Relaxed structures from a DFT study of N on O's site near the interface of Al2O3 on Al0.25Ga0.75N(0001)

They can include metastable forms and reference structures, such as a clean host or a free molecule. Learned potentials proposed many of the starting structures, and made any amorphous part.

A periodic cell (Al71Ga56H4N76O78, charge +1), relaxed in HSE06:
285
Lattice="11.4785 0 0 -0.4415 11.47 0 -0.3357 -0.4538 23.5157" pbc="T T T"
N 3.466 0.868 0.023
N 5.543 3.177 0.039
N 2.492 4.001 0.103
N 10.902 4.799 0.147
N 7.789 5.494 0.057
N 0.772 10.082 0.066
N 0.332 1.681 0.203
N 8.696 2.403 0.163
N 4.671 6.291 0.197
N 6.883 8.596 0.176
N 6.509 0.164 0.32
N 1.701 7.08 0.287
N 9.989 7.844 0.348
N 3.915 9.325 0.255
N 9.08 10.926 0.331
Al 5.147 1.452 0.736
Ga 2.163 2.18 0.72
Ga 7.316 3.717 0.698
Ga 10.454 2.999 0.768
Ga 4.279 4.462 0.763
Ga 1.195 5.25 0.81
Ga 9.522 6 0.827
Ga 6.496 6.768 0.779
Ga 2.538 10.617 0.774
Ga 10.929 11.338 0.807
Al 8.256 0.722 0.891
Al 3.453 7.571 0.857
Ga 0.319 8.344 0.858
Ga 8.625 9.102 0.913
Al 5.634 9.837 0.864
N 5.167 1.392 2.676
N 2.154 2.167 2.697
N 10.513 2.965 2.713
N 7.39 3.726 2.688
N 4.31 4.489 2.721
N 6.512 6.796 2.732
N 3.394 7.556 2.738
N 5.652 9.887 2.747
N 2.546 10.663 2.729
N 10.946 11.367 2.747
N 8.235 0.682 2.762
N 1.235 5.298 2.76
N 9.599 6.009 2.772
N 0.386 8.301 2.794
N 8.714 9.089 2.823
Al 6.5 0.178 3.339
Al 3.441 0.928 3.339
Ga 5.632 3.194 3.323
Ga 2.549 3.973 3.346
Ga 0.37 1.693 3.353
Ga 8.732 2.474 3.351
Ga 10.948 4.744 3.382
Ga 7.822 5.502 3.364
Ga 4.747 6.279 3.359
Al 1.681 7.04 3.377
Ga 10.064 7.803 3.384
Ga 6.944 8.574 3.408
Ga 3.864 9.358 3.353
Ga 0.805 10.109 3.399
Ga 9.163 10.89 3.388
N 6.546 0.17 5.237
N 3.429 0.893 5.259
N 0.347 1.717 5.311
N 8.809 2.471 5.304
N 5.668 3.214 5.281
N 2.575 3.975 5.298
N 10.959 4.703 5.34
N 7.836 5.54 5.315
N 4.818 6.308 5.318
N 1.696 7.03 5.274
N 10.066 7.831 5.334
N 3.862 9.374 5.301
N 0.853 10.119 5.343
N 9.203 10.836 5.334
N 7.011 8.553 5.355
Ga 8.316 0.674 5.909
Ga 5.207 1.425 5.891
Ga 2.131 2.197 5.946
Al 10.534 2.952 5.932
Ga 7.446 3.726 5.909
Ga 4.346 4.503 5.905
Ga 1.26 5.252 5.948
Ga 9.636 6.019 5.919
Al 6.556 6.798 5.915
Ga 3.455 7.572 5.931
Ga 0.385 8.318 5.935
Al 8.765 9.083 5.91
Ga 5.655 9.859 5.907
Al 2.583 10.622 5.921
Ga -0.058 -0.086 5.952
N 5.224 1.44 7.842
N 10.556 2.896 7.838
N 6.587 6.794 7.806
N 8.81 9.1 7.799
N 2.629 10.594 7.824
N 0.005 -0.055 7.91
N 8.344 0.695 7.863
N 2.126 2.244 7.936
N 7.503 3.688 7.86
N 4.325 4.493 7.857
N 1.323 5.229 7.923
N 9.684 6.002 7.864
N 3.483 7.606 7.893
N 0.421 8.305 7.887
N 5.632 9.859 7.852
Al 8.812 2.432 8.444
Ga 5.697 3.231 8.424
Ga 4.816 6.294 8.442
Ga 7.026 8.617 8.411
Ga 6.568 0.173 8.47
Ga 3.462 0.913 8.477
Al 0.394 1.692 8.51
Al 2.629 3.992 8.516
Ga 10.997 4.702 8.478
Ga 7.904 5.506 8.451
Ga 1.736 7.036 8.547
Ga 10.118 7.805 8.466
Al 3.915 9.358 8.482
Ga 0.872 10.089 8.52
Ga 9.252 10.879 8.48
N 8.865 2.433 10.331
N 7.034 8.704 10.335
N 6.553 0.172 10.42
N 3.461 0.881 10.444
N 5.709 3.258 10.358
N 11 4.658 10.433
N 7.902 5.51 10.412
N 4.86 6.271 10.375
N 10.145 7.782 10.4
N 3.932 9.379 10.393
N 9.304 10.876 10.426
N 0.403 1.692 10.459
N 2.723 4.022 10.477
N 0.936 10.054 10.494
N 1.761 7.014 10.554
Ga 5.241 1.479 10.942
Ga 7.513 3.683 10.919
Ga 6.618 6.876 10.927
Ga 2.19 2.22 10.987
Al 10.541 2.912 11.014
Al 4.513 4.541 11.009
Ga 9.671 5.987 11.019
Ga 8.832 9.105 11
Al 5.687 9.889 10.972
Ga 0.029 -0.145 11.101
Ga 8.36 0.656 11.066
Ga 1.278 5.213 11.06
Ga 3.575 7.567 11.053
Ga 0.404 8.279 11.122
Al 2.647 10.597 11.096
H 8.344 0.554 12.602
O 6.811 7.453 12.649
O 5.447 9.898 12.724
O 4.955 1.931 12.753
O 10.546 2.9 12.844
O 7.534 3.269 12.753
O 4.988 4.665 12.774
N 9.657 6.229 12.92
O 4.011 7.386 12.862
O 9.179 9.05 12.856
O 2.715 10.812 12.894
O 2.072 2.414 12.952
O 0.889 5.072 12.964
O -0.126 10.921 12.951
O 0.217 8.036 13.059
Al 8.367 7.62 13.549
Al 5.904 3.276 13.613
Al 0.681 3.377 13.601
O 8.453 5.693 13.624
Al -0.087 6.423 13.747
Al 5.527 8.303 13.686
Al 4.371 5.958 13.835
Al 10.713 9.456 13.81
Al 4.301 10.725 13.835
Al 3.563 2.038 13.859
Al 8.959 3.016 13.863
Al 1.717 -0.228 14.169
O 8.85 1.377 14.621
O 5.667 0.458 14.797
O 5.495 6.812 14.826
O 7.149 8.584 14.759
O 3.207 0.66 14.949
O 4.493 3.152 14.866
O 4.368 9.292 14.87
O 0.555 0.87 15.068
O 7.083 3.068 15.103
O 9.82 4.116 15.062
O 3.306 5.375 15.077
O 9.577 7.37 15.147
O 0.783 9.765 15.087
O 9.593 10.238 15.12
Al 10.289 0.504 15.238
Al 8.975 5.652 15.337
Al 7.19 1.127 15.403
O 0.877 3.368 15.358
O 0.562 6.059 15.475
Al 8.092 9.628 15.823
Al 2.234 6.248 16.137
Al 6.592 7.338 16.115
Al -0.265 4.54 16.181
O 7.448 5.717 16.223
Al 4.544 0.897 16.308
Al 3.939 4.033 16.392
O 7.326 11.09 16.379
Al 3.98 9.03 16.534
Al 0.627 1.946 16.587
Al 7.034 3.984 16.63
O 2.406 8.008 16.552
Al 0.979 9.162 16.709
O 10.384 1.314 16.777
O 6.217 1.486 16.985
O 9.92 5.709 16.992
Al 9.634 7.506 17.029
O 8.019 8.297 17.023
O 3.683 2.347 17.1
O 5.26 7.946 17.214
O 3.955 10.715 17.237
O 5.499 4.374 17.349
O 10.85 8.741 17.329
O 2.745 5.101 17.408
O -0.145 3.447 17.573
O 8.469 3.676 17.655
Al 7.133 0.329 17.899
Al 9.615 2.361 17.946
O 1.502 1.331 18.03
O 1.54 9.807 18.309
O 8.479 1.105 18.616
Al 8.989 5.226 18.613
Al 3.212 2.241 18.809
O 9.635 7.178 18.921
Al 4.975 7.583 18.937
Al 10.251 9.255 19
O 5.872 10.731 19.039
Al 1.509 -0.088 19.108
Al 5.657 4.558 19.196
Al 2.717 5.257 19.249
O 3.653 8.742 19.173
O 8.651 10.044 19.23
Al 4.044 10.582 19.174
O -0.66 10.954 19.162
O 4.452 5.945 19.287
O 1.463 6.595 19.255
Al 0.207 3.386 19.401
O 2.034 3.548 19.371
O 3.365 0.52 19.46
O 10.512 2.074 19.48
O 10.549 4.863 19.527
O 7.394 5.094 19.531
Al 1.859 8.386 19.511
Al 9.806 0.397 19.581
O 4.7 3.114 19.61
Al 7.061 9.612 19.704
Al -0.316 6.613 19.775
O 6.413 8.029 19.777
O 0.057 8.48 19.994
O 1.555 -0.375 21.009
O 6.669 2.005 21.239
O 2.903 5.109 21.181
O 3.941 10.508 21.163
O 9.238 0.535 21.292
O 0.439 3.539 21.264
O 2.012 8.555 21.325
O 5.686 4.695 21.357
O 3.333 2.176 21.48
Al 5.152 2.804 21.462
O 8.859 3.783 21.474
Al 7.501 5.04 21.531
O 10.726 6.302 21.501
O 7.177 9.676 21.475
Al 3.144 0.356 21.562
O 7.941 6.836 21.583
O 4.76 7.561 21.572
O 9.952 9.197 21.641
Al 0.433 9.505 21.648
Al 2.167 3.553 21.713
Al 6.558 7.999 21.748
Al 8.281 2.044 21.794
Al 10.507 4.476 21.773
Al 4.362 5.828 21.853
Al 3.618 8.921 21.912
Al 8.683 10.399 22.031
Al 9.533 7.474 22.05
H -0.014 1.213 22.7
H 6.205 -0.31 22.813
H 1.348 6.645 22.784

A periodic cell (Al71Ga56H4N76O78, net moment 1 μB), relaxed in HSE06:
285
Lattice="11.4785 0 0 -0.4415 11.47 0 -0.3357 -0.4538 23.5157" pbc="T T T"
N 3.487 0.886 0.021
N 5.571 3.18 0.048
N 2.525 4 0.124
N 10.946 4.796 0.119
N 7.837 5.497 0.074
N 0.797 10.092 0.068
N 0.353 1.684 0.206
N 8.719 2.4 0.159
N 4.706 6.292 0.209
N 6.915 8.595 0.191
N 6.53 0.165 0.324
N 1.731 7.083 0.286
N 10.036 7.846 0.331
N 3.943 9.331 0.258
N 9.11 10.923 0.332
Al 5.168 1.459 0.732
Ga 2.179 2.18 0.728
Ga 7.343 3.72 0.691
Ga 10.472 3.007 0.755
Ga 4.315 4.466 0.771
Ga 1.217 5.256 0.808
Ga 9.566 6.001 0.811
Ga 6.533 6.766 0.784
Ga 2.562 10.625 0.763
Ga 10.952 11.341 0.811
Al 8.278 0.72 0.885
Al 3.482 7.575 0.851
Ga 0.351 8.354 0.856
Ga 8.662 9.095 0.902
Al 5.66 9.838 0.866
N 5.165 1.395 2.677
N 2.149 2.17 2.703
N 10.51 2.971 2.708
N 7.392 3.727 2.691
N 4.31 4.492 2.73
N 6.517 6.8 2.739
N 3.394 7.562 2.738
N 2.546 10.67 2.724
N 8.236 0.683 2.763
N 1.234 5.303 2.76
N 9.606 6.014 2.766
N 0.388 8.309 2.797
N 8.719 9.092 2.818
N 5.654 9.892 2.751
N 10.943 11.372 2.753
Al 6.497 0.184 3.341
Al 3.438 0.932 3.339
Ga 5.633 3.195 3.322
Ga 2.545 3.976 3.346
Ga 3.863 9.368 3.35
Ga 0.36 1.699 3.355
Ga 8.729 2.477 3.353
Ga 10.944 4.748 3.381
Ga 7.826 5.504 3.358
Ga 4.747 6.284 3.354
Al 1.677 7.046 3.375
Ga 10.063 7.807 3.383
Ga 6.947 8.58 3.406
Ga 0.804 10.117 3.399
Ga 9.158 10.891 3.394
N 6.519 0.179 5.243
N 3.403 0.898 5.257
N 0.311 1.722 5.313
N 8.78 2.476 5.312
N 5.642 3.214 5.28
N 2.543 3.976 5.298
N 10.926 4.706 5.34
N 7.808 5.544 5.312
N 4.792 6.315 5.312
N 1.664 7.036 5.273
N 10.034 7.839 5.334
N 3.837 9.388 5.301
N 0.824 10.129 5.344
N 9.171 10.841 5.346
N 6.986 8.563 5.357
Ga 8.284 0.681 5.925
Ga 5.174 1.43 5.902
Ga 2.095 2.193 5.946
Al 10.502 2.956 5.943
Ga 7.413 3.733 5.915
Ga 4.319 4.507 5.892
Ga 1.223 5.254 5.946
Ga 9.603 6.026 5.918
Al 6.528 6.807 5.908
Ga 3.428 7.582 5.916
Ga 0.348 8.328 5.933
Al 8.732 9.087 5.928
Ga 5.63 9.869 5.914
Al 2.55 10.633 5.925
Ga 11.388 -0.08 5.962
N 4.273 4.496 7.834
N 6.534 6.809 7.796
N 8.753 9.102 7.823
N 2.569 10.609 7.827
N -0.055 -0.05 7.92
N 8.285 0.707 7.885
N 5.161 1.447 7.854
N 2.06 2.229 7.924
N 10.499 2.901 7.852
N 7.439 3.7 7.868
N 1.257 5.227 7.92
N 9.621 6.012 7.859
N 3.435 7.623 7.869
N 0.354 8.318 7.88
N 5.587 9.877 7.863
Ga 5.63 3.236 8.441
Ga 4.76 6.3 8.415
Ga 6.964 8.62 8.437
Ga 6.502 0.193 8.502
Ga 3.397 0.923 8.51
Al 0.331 1.69 8.542
Al 8.751 2.45 8.458
Al 2.575 3.972 8.479
Ga 10.915 4.715 8.491
Ga 7.842 5.523 8.459
Ga 1.681 7.053 8.505
Ga 10.062 7.798 8.492
Al 3.858 9.379 8.469
Ga 0.812 10.095 8.535
Ga 9.196 10.888 8.498
N 8.779 2.473 10.343
N 4.773 6.281 10.336
N 5.607 3.271 10.379
N 2.656 3.982 10.392
N 10.89 4.69 10.45
N 7.808 5.537 10.405
N 10.071 7.769 10.433
N 6.944 8.7 10.374
N 3.857 9.414 10.367
N 9.218 10.886 10.445
N 6.462 0.206 10.465
N 3.37 0.894 10.481
N 0.306 1.683 10.495
N 1.696 7.028 10.48
N 0.854 10.046 10.502
Ga 7.409 3.719 10.917
Ga 1.235 5.199 10.89
Ga 5.126 1.515 11.028
Al 10.461 2.936 11.042
Al 4.387 4.564 10.987
Ga 6.51 6.87 10.956
Ga 3.497 7.597 10.971
Ga 8.757 9.106 10.995
Al 5.597 9.908 10.989
Ga 8.285 0.689 11.055
Ga 2.086 2.232 11.065
Ga 9.557 6.007 11.135
Ga 0.342 8.255 11.139
Al 2.556 10.602 11.111
Ga -0.056 -0.182 11.181
H 8.314 0.723 12.594
O 1.139 4.989 12.723
O 6.595 7.349 12.727
O 5.331 9.902 12.73
O 4.745 2.025 12.85
O 7.344 3.396 12.76
O 4.733 4.762 12.755
O 3.87 7.476 12.777
O 9.074 8.99 12.824
O 10.408 2.973 12.873
O 2.595 10.789 12.908
O 1.881 2.429 12.99
N 9.028 6.095 12.99
O 0.222 7.869 13.046
O -0.233 10.732 12.99
Al 5.692 3.389 13.63
Al 8.148 7.69 13.562
Al 0.512 3.555 13.669
Al 5.313 8.288 13.696
Al 8.763 2.862 13.759
Al 3.986 6.036 13.802
Al 0.821 6.367 13.79
Al 4.166 10.731 13.835
Al 10.582 9.205 13.945
Al 3.33 2.162 13.985
Al 1.143 11.157 14.192
O 8.692 1.279 14.619
O -0.374 5.363 14.622
O 2.401 6.168 14.652
O 5.547 0.394 14.818
O 6.966 8.564 14.762
O 4.15 3.53 14.851
Al 9.307 5.687 14.867
O 5.104 6.778 14.914
O 4.243 9.303 14.869
O 3.105 0.688 14.995
O 9.591 7.604 14.992
O 0.443 0.8 15.07
O 6.687 2.905 15.086
O 9.022 3.93 15.096
O 0.749 9.65 15.125
O 9.484 10.197 15.121
Al 10.168 0.451 15.262
Al 7.049 1.08 15.432
O 0.845 3.351 15.404
O 7.508 5.832 15.582
Al 8.016 9.542 15.846
Al 6.508 7.237 16.015
Al 7.485 4.115 16.211
Al -0.111 4.738 16.337
Al 4.518 0.75 16.356
Al 2.353 6.346 16.424
O 7.278 11.01 16.407
Al 0.551 1.929 16.561
Al 4.346 3.853 16.595
Al 4.027 9.026 16.559
O 2.511 8.099 16.732
O 10.311 1.287 16.783
O 9.746 5.694 16.829
Al 0.988 9.111 16.775
O 0.744 6.134 16.892
Al 9.646 7.476 16.922
O 6.156 1.33 17.034
O 7.988 8.175 16.985
O 3.817 2.257 17.142
O 5.307 7.943 17.227
O 5.922 4.392 17.251
O 3.269 5.112 17.293
O 10.807 8.779 17.309
O 3.952 10.657 17.3
O -0.206 3.411 17.559
O 8.489 3.703 17.691
Al 7.167 0.283 17.93
O 1.507 1.328 18.005
Al 9.613 2.385 17.958
O 1.562 9.805 18.365
Al 9.074 5.245 18.571
O 8.489 1.101 18.65
Al 3.261 2.233 18.82
O 9.723 7.114 18.868
Al 5.06 7.583 18.95
Al 10.279 9.214 18.984
Al 1.519 -0.085 19.106
Al 5.88 4.542 19.069
O 5.9 10.705 19.088
O 2.101 3.592 19.22
Al 2.92 5.221 19.249
O 8.681 10.018 19.224
Al 4.08 10.569 19.216
O -0.636 10.926 19.191
Al 0.273 3.364 19.342
O 4.642 5.92 19.309
O 3.735 8.732 19.265
O 1.681 6.564 19.368
O 3.393 0.523 19.474
O 10.551 2.063 19.487
O 4.778 3.19 19.543
O 10.638 4.843 19.504
Al 1.938 8.368 19.531
Al 9.841 0.393 19.572
O 7.519 5.123 19.585
Al -0.188 6.573 19.697
Al 7.104 9.605 19.731
O 6.484 8.017 19.815
O 0.113 8.429 19.961
O 1.579 -0.348 21.024
O 6.704 2.004 21.231
O 0.539 3.528 21.223
O 3.037 5.037 21.18
O 3.977 10.528 21.193
O 9.279 0.527 21.296
O 3.394 2.199 21.435
Al 5.214 2.853 21.427
O 5.782 4.678 21.427
O 2.041 8.588 21.35
O 8.924 3.767 21.482
Al 7.579 5.045 21.521
O 10.804 6.287 21.461
O 7.226 9.674 21.501
Al 3.176 0.372 21.553
O 8.007 6.843 21.613
O 4.812 7.557 21.604
O 10.014 9.196 21.628
Al 0.468 9.518 21.634
Al 10.582 4.465 21.716
Al 8.321 2.039 21.779
Al 2.232 3.554 21.755
Al 6.614 7.992 21.761
Al 4.458 5.811 21.857
Al 3.662 8.922 21.907
Al 9.618 7.459 22.02
Al 8.738 10.394 22.028
H 0.011 1.208 22.703
H 6.223 -0.309 22.816
H 1.366 6.653 22.783

A periodic cell (Al71Ga56H4N76O78, charge -1), relaxed in HSE06:
285
Lattice="11.4785 0 0 -0.4415 11.47 0 -0.3357 -0.4538 23.5157" pbc="T T T"
N 3.491 0.885 0.02
N 5.574 3.179 0.05
N 2.528 3.998 0.122
N 10.948 4.795 0.112
N 7.84 5.495 0.075
N 0.801 10.09 0.064
N 0.356 1.682 0.202
N 8.722 2.399 0.156
N 4.709 6.291 0.207
N 6.92 8.595 0.192
N 6.533 0.165 0.322
N 1.734 7.082 0.283
N 10.039 7.845 0.328
N 3.95 9.331 0.26
N 9.113 10.922 0.326
Al 5.171 1.459 0.731
Ga 2.182 2.179 0.724
Ga 10.475 3.008 0.749
Ga 7.346 3.718 0.689
Ga 4.317 4.465 0.768
Ga 1.218 5.254 0.802
Ga 9.57 6 0.806
Ga 6.535 6.764 0.782
Al 3.486 7.575 0.847
Ga 2.565 10.624 0.759
Ga 10.954 11.339 0.805
Al 8.281 0.719 0.881
Ga 0.353 8.353 0.851
Ga 8.666 9.094 0.898
Al 5.665 9.838 0.866
N 5.164 1.394 2.674
N 2.147 2.169 2.7
N 10.51 2.97 2.702
N 7.391 3.726 2.687
N 4.308 4.491 2.726
N 6.515 6.799 2.735
N 3.392 7.562 2.733
N 2.545 10.67 2.72
N 10.942 11.372 2.748
N 8.235 0.683 2.758
N 1.233 5.303 2.755
N 9.606 6.013 2.76
N 0.388 8.309 2.791
N 8.719 9.092 2.813
N 5.654 9.893 2.75
Al 6.496 0.185 3.34
Al 3.436 0.932 3.338
Ga 5.631 3.194 3.32
Ga 2.542 3.976 3.344
Ga 3.861 9.368 3.347
Ga 0.359 1.698 3.354
Ga 8.729 2.476 3.351
Ga 10.944 4.746 3.378
Ga 7.825 5.503 3.355
Ga 4.745 6.284 3.351
Al 1.675 7.045 3.372
Ga 10.063 7.807 3.379
Ga 6.947 8.58 3.403
Ga 0.802 10.117 3.397
Ga 9.157 10.891 3.392
N 6.515 0.182 5.239
N 3.397 0.899 5.254
N 0.306 1.723 5.309
N 8.777 2.475 5.306
N 5.636 3.214 5.274
N 2.537 3.976 5.294
N 10.921 4.705 5.333
N 7.803 5.544 5.305
N 4.785 6.314 5.304
N 1.657 7.035 5.268
N 10.029 7.84 5.324
N 6.981 8.565 5.349
N 3.832 9.389 5.295
N 0.819 10.13 5.34
N 9.166 10.841 5.341
Ga 8.28 0.682 5.928
Ga 5.169 1.431 5.904
Ga 2.089 2.193 5.949
Al 10.497 2.958 5.948
Ga 7.408 3.731 5.913
Ga 4.313 4.506 5.891
Ga 1.216 5.253 5.949
Ga 9.599 6.027 5.916
Al 6.521 6.808 5.903
Ga 3.421 7.583 5.913
Ga 0.341 8.328 5.934
Al 8.729 9.087 5.926
Ga 5.625 9.871 5.912
Al 2.544 10.633 5.926
Ga 11.383 -0.079 5.964
N 4.263 4.495 7.828
N 9.613 6.013 7.846
N 6.519 6.813 7.783
N 8.747 9.102 7.815
N 2.56 10.611 7.824
N -0.063 -0.048 7.917
N 8.278 0.707 7.883
N 5.152 1.45 7.852
N 2.05 2.23 7.923
N 10.49 2.902 7.853
N 7.431 3.694 7.857
N 1.246 5.227 7.916
N 3.424 7.626 7.861
N 0.343 8.319 7.875
N 5.576 9.881 7.853
Ga 5.625 3.24 8.447
Ga 7.833 5.524 8.45
Ga 4.748 6.301 8.411
Ga 6.957 8.623 8.431
Ga 6.494 0.194 8.505
Ga 3.389 0.925 8.516
Al 8.742 2.451 8.469
Al 2.564 3.973 8.483
Ga 10.897 4.721 8.509
Ga 1.669 7.054 8.505
Ga 10.05 7.792 8.506
Al 3.85 9.38 8.468
Ga 0.801 10.095 8.538
Ga 9.189 10.885 8.502
Al 0.32 1.692 8.552
N 4.746 6.281 10.328
N 8.77 2.474 10.352
N 5.598 3.276 10.38
N 2.643 3.983 10.391
N 7.787 5.54 10.365
N 10.056 7.767 10.432
N 6.934 8.71 10.357
N 3.846 9.415 10.361
N 9.21 10.886 10.442
N 6.452 0.208 10.46
N 3.361 0.897 10.482
N 0.296 1.681 10.502
N 10.874 4.694 10.456
N 1.68 7.03 10.469
N 0.844 10.047 10.498
Ga 7.407 3.742 10.932
Ga 1.214 5.203 10.889
Ga 6.497 6.863 10.924
Ga 5.121 1.519 11.03
Al 4.373 4.565 10.99
Ga 3.477 7.598 10.972
Ga 8.751 9.103 10.996
Al 5.585 9.91 10.994
Ga 8.276 0.688 11.066
Ga 2.074 2.236 11.076
Al 10.453 2.946 11.054
Ga 0.321 8.253 11.14
Al 2.544 10.602 11.108
Ga -0.069 -0.19 11.194
Ga 9.516 6.007 11.245
H 8.303 0.657 12.602
O 1.154 5.007 12.72
O 6.485 7.408 12.667
O 5.284 9.942 12.73
O 7.317 3.323 12.75
O 4.72 4.763 12.761
O 3.813 7.493 12.784
O 9.026 8.969 12.83
O 4.729 2.019 12.85
O 10.413 2.987 12.882
O 2.562 10.79 12.901
O 1.875 2.448 12.999
N 8.935 6.046 12.99
O 0.25 7.891 13.041
O -0.261 10.708 12.996
Al 8.083 7.598 13.439
Al 5.691 3.38 13.636
Al 0.504 3.595 13.692
Al 5.274 8.323 13.687
Al 8.764 2.917 13.769
Al 3.978 6.052 13.797
Al 0.82 6.384 13.784
Al 4.129 10.78 13.85
Al 3.318 2.16 13.988
Al 10.535 9.132 13.966
Al 1.122 11.12 14.18
O 8.711 1.312 14.612
O -0.331 5.341 14.633
Al 9.344 5.726 14.732
O 2.398 6.166 14.664
O 6.98 8.536 14.731
O 5.574 0.413 14.817
O 4.159 3.512 14.859
O 5.094 6.796 14.91
O 4.23 9.332 14.873
O 3.145 0.659 14.976
O 9.729 7.634 15.043
O 0.464 0.792 15.071
O 6.712 2.934 15.097
O 9.063 3.962 15.119
O 0.776 9.643 15.149
O 9.491 10.211 15.109
Al 10.182 0.459 15.241
Al 7.074 1.101 15.424
O 0.854 3.341 15.422
O 7.534 5.856 15.61
Al 8.026 9.533 15.802
Al 6.523 7.245 15.995
Al 7.53 4.15 16.212
Al 4.548 0.75 16.353
Al -0.137 4.741 16.356
Al 2.357 6.33 16.432
O 7.285 11.003 16.382
Al 0.557 1.924 16.561
Al 4.37 3.846 16.597
Al 4.032 9.024 16.557
O 10.321 1.283 16.776
O 2.524 8.084 16.754
Al 1.004 9.109 16.791
O 9.766 5.706 16.893
O 0.763 6.1 16.936
Al 9.673 7.487 16.894
O 6.178 1.333 17.035
O 8.013 8.197 16.974
O 3.831 2.249 17.142
O 5.322 7.95 17.222
O 5.938 4.395 17.256
O 3.289 5.103 17.302
O 10.838 8.771 17.347
O 3.967 10.658 17.302
O -0.209 3.403 17.574
O 8.497 3.7 17.71
Al 7.186 0.265 17.909
O 1.516 1.325 18.015
Al 9.621 2.379 17.957
O 1.592 9.807 18.381
O 8.501 1.085 18.642
Al 9.087 5.254 18.578
Al 3.259 2.226 18.812
O 9.737 7.15 18.929
Al 5.076 7.581 18.94
Al 10.273 9.176 19.009
Al 1.521 -0.093 19.113
Al 5.892 4.542 19.062
O 5.911 10.703 19.081
O 2.106 3.587 19.228
Al 2.932 5.216 19.244
O 8.687 10.017 19.247
Al 4.09 10.569 19.208
O -0.628 10.906 19.205
Al 0.276 3.356 19.346
O 4.654 5.922 19.317
O 3.757 8.731 19.276
O 1.699 6.565 19.387
O 3.406 0.524 19.483
O 10.557 2.051 19.494
O 4.781 3.195 19.544
O 10.645 4.842 19.536
Al 1.961 8.368 19.54
Al 9.849 0.378 19.569
O 7.526 5.128 19.594
Al -0.169 6.578 19.711
Al 7.107 9.602 19.731
O 6.494 8.011 19.817
O 0.144 8.436 19.989
O 1.591 -0.347 21.029
O 6.708 2.003 21.233
O 0.545 3.515 21.229
O 3.045 5.032 21.181
O 3.995 10.532 21.198
O 9.281 0.526 21.296
O 3.405 2.198 21.44
Al 5.217 2.855 21.419
O 5.788 4.676 21.435
O 2.064 8.591 21.36
Al 3.189 0.372 21.548
O 8.927 3.764 21.485
Al 7.584 5.042 21.52
O 10.827 6.29 21.478
O 7.222 9.674 21.504
O 8.013 6.839 21.619
O 4.825 7.555 21.612
O 10.015 9.193 21.627
Al 0.481 9.512 21.627
Al 10.589 4.466 21.7
Al 8.326 2.036 21.775
Al 2.238 3.55 21.751
Al 6.622 7.989 21.761
Al 4.465 5.811 21.853
Al 3.682 8.926 21.909
Al 9.626 7.456 22.014
Al 8.739 10.39 22.021
H 0.015 1.208 22.698
H 6.223 -0.311 22.814
H 1.366 6.653 22.78
